Simulation summary

## TaN(100) (cubic, clean, distorted), surface Ta atom (bonded to 5 N, and to N of the adsorbate; 0.3 Å below the adsorbate-free surface's top heavy atom; Ta-N 2.21 to 2.48 Å, Ta-adsorbate N 1.99 Å; one of 2 alike) beside reacted W(NtBu)2(NMe2)2 (split into C10H24N3W (on N and Ta) and C2H6N (on Ta)), surface concentration Γ = 0.65 nm⁻²
PBEsol ΔSCF on r2SCAN+rVV10 geometries results
remark: its lab check passed, but had no case like this; the thin slab distorts; the surface is metastable, as it has a lower form; the slab is probably too thin, so it may be 0.4 eV off; other products may be lower
XPS chemical shift of Ta 4f7/2 from the substrate component: 0.00 eV